{"compound": "Co₂GaGe", "space_group": "Fm-3m", "system": "neutral germanium-on-cobalt antisite defect, supercell of 32 atoms", "method": "r2SCAN+rVV10", "N(E) within ~0.4 eV of E_F [states/eV per atom]": 0.309, "spin polarization near E_F [%]": 3.84, "net μ_spin per cell [Bohr magnetons]": 11.57, "maximum spin magnetic moment on a single atom [Bohr magnetons]": 0.902}
{"compound": "TiSi₃TaC₅", "space_group": "P3m1", "method": "SOGGA11", "N(E) within ~0.4 eV of E_F [states/eV per atom]": 0.200}
{"compound": "SmN (samarium nitride)", "space_group": "Fm-3m", "method": "r2SCAN+SOC", "remark": "doubtful: the cells may be in different spin or electronic states, so their differences needn't come from the stated change", "N(E) within ~0.4 eV of E_F [states/eV per atom]": 1.411}
{"compound": "La₂Pd₄InSi₃", "space_group": "P-4m2", "system": "platinum at the palladium position (site 3 of 3), 1/16 substitution", "method": "r2SCAN", "N(E) within ~0.4 eV of E_F [states/eV per atom]": 0.527}
{"compound": "ZrCoZn", "space_group": "P31m", "system": "gold at the cobalt position (9-fold site), 1/9 substitution", "method": "HSE06", "N(E) within ~0.4 eV of E_F [states/eV per atom]": 0.472, "spin polarization near E_F [%]": 10.41, "maximum spin magnetic moment on a single atom [Bohr magnetons]": 1.896}
{"compound": "NbW₆CN₆", "space_group": "P3m1", "system": "arsenic at the nitrogen position (site 4 of 6), x_As = 16.7%", "method": "optB86b-vdW", "N(E) within ~0.4 eV of E_F [states/eV per atom]": 0.418}
{"compound": "MoAl₅", "space_group": "C2/c", "method": "vdW-DF3-opt1", "N(E) within ~0.4 eV of E_F [states/eV per atom]": 0.268}
{"compound": "Ca₆VS₄O₄", "space_group": "I4/mmm", "method": "SCAN+rVV10", "N(E) within ~0.4 eV of E_F [states/eV per atom]": 0.185, "spin polarization near E_F [%]": 100, "maximum spin magnetic moment on a single atom [Bohr magnetons]": 1.041}
{"compound": "NbCo5", "space_group": "F-43m", "method": "LDA", "N(E) within ~0.4 eV of E_F [states/eV per atom]": 1.469, "spin polarization near E_F [%]": -55.72, "maximum spin magnetic moment on a single atom [Bohr magnetons]": 1.483}
{"compound": "LaCu2Sb2Se2O4", "space_group": "I4/mmm", "system": "Au substituting for Cu, 1 in 8", "method": "r2SCAN+rVV10", "N(E) within ~0.4 eV of E_F [states/eV per atom]": 0.256}
{"compound": "Nb4N5", "space_group": "I4/m", "system": "Na substituting for Nb, 25% Na", "method": "HSEsol", "N(E) within ~0.4 eV of E_F [states/eV per atom]": 0.081}
{"compound": "monoclinic tungsten diphosphide", "system": "tantalum at the tungsten position, 1/12 substitution", "method": "r2SCAN", "N(E) within ~0.4 eV of E_F [states/eV per atom]": 0.319}